DFT results

Q: What does r²SCAN give for the 91 O atoms in amorphous oxide with a metal composition of In:Ga:Zn = 2:1:2 (defect-free, melt-quenched sample 5) (remark: not checked against measurements; a learned potential made the glass)?
A: The rms deviation of per-atom initial-state O 1s shifts from their mean is 0.38 eV, the min. O 1s ΔEB (initial state, vs. mean) is -0.89 eV and the largest positive deviation of the initial-state O 1s core-electron binding energy (CEBE) from its mean over the atoms is 1.16 eV.